With r2SCAN meta-GGA, we obtain for a defect pair of silver on the zinc site and aluminum on the zinc site in zincblende zinc monosulfide (charge 0) (remark: such values missed their lab check, which had only other elements) an initial-state Zn 2p binding-energy shift from the perfect crystal (mean over 2 atoms 5.0 Å from the defect's centre) of 0.18 eV, an initial-state Zn 2p binding-energy shift from the perfect crystal (mean over 2 atoms 5.1 Å from the defect's centre) of -0.20 eV and an initial-state Zn 2p binding-energy shift from the perfect crystal (one atom 5.7 Å from the defect's centre) of -0.22 eV.